{"formula": "RhNi4La", "sg": "Cmmm", "xc": "r²SCAN", "remark": "metallic, and in good metals electrons carry most of the heat", "B/G ratio": 2.41, "longitudinal sound velocity [km/s]": 5.14, "sound velocity vT (shear mode) [km/s]": 2.66, "average acoustic velocity [km/s]": 2.98, "Debye temperature TD [K]": 362, "κph,min [W m-1 K-1]": 0.97}
{"formula": "AlYLa2", "sg": "P4/mmm", "xc": "r²SCAN", "remark": "metallic, and in good metals electrons carry most of the heat", "B/G ratio": 1.36, "longitudinal sound velocity [km/s]": 3.89, "sound velocity vT (shear mode) [km/s]": 2.37, "average acoustic velocity [km/s]": 2.62, "Debye temperature TD [K]": 252, "κph,min [W m-1 K-1]": 0.50}